Within optB88-vdW, cubic Pb₂TiMoO₆ [Fm-3m] (remark: doubtful) is found to have a net spin moment of 0.05 μB/atom.

NiMn [P4/mmm] was studied in revPBE, where its net spin moment equals 0.00 μB/atom.

A sheet of FeTe was studied in DFT-PBEsol, where its net spin moment equals 0.94 μB/atom.

Within DFT-r2SCAN, FePb2TaO6 [Fm-3m] (on the lattice of ScPb2TaO6) is found to have a net spin moment of 0.50 μB/atom.

tetragonal Fe₂Pd₄GeSi [P4/mmm] was studied in DFT-PBE (remark: not the ground state), where its net spin moment equals 0.73 μB/atom.

tetragonal La₂ScTiO₆ [P4/mmm] (under 1.5 GPa) was studied in DFT-PBE (remark: doubtful), where its net spin moment equals 0.05 μB/atom.

Within DFT-PBE, TaReS2Se2 [P-6m2] is found to have a net spin moment of 0.06 μB/atom.

Within DFT (LDA), tetragonal Fe₂CoNi [P4/mmm] is found to have a net spin moment of 1.93 μB/atom.

AgPtFeF6 [P-31c] was studied in DFT-r2SCAN, where its net spin moment equals 0.33 μB/atom.

Within DFT-PBEsol, cubic PtMn₃ [Pm-3m] (remark: not the ground state) is found to have a net spin moment of 0.43 μB/atom.

Within rSCAN, trigonal Hf₂VSe₃Te₃ [P3m1] is found to have a net spin moment of 0.14 μB/atom.

rutile vanadium dioxide was studied in DFT-PBEsol, where its net spin moment equals 0.33 μB/atom.

cubic AgCuCoSn [F-43m] (under 5 GPa) was studied in DFT-PBE (remark: doubtful), where its net spin moment equals 0.13 μB/atom.

Within DFT-PBEsol, rhombohedral Be₃Ti [R-3m] (uniaxial strain ∥ [11-20]: +2.4%) is found to have a net spin moment of 0.18 μB/atom.

Within DFT-HSE06, Sc2RuFeO6 [C2/m] is found to have a net spin moment of 0.60 μB/atom.

Within DFT (LDA), hexagonal Fe₂CoPd [P-6m2] is found to have a net spin moment of 1.79 μB/atom.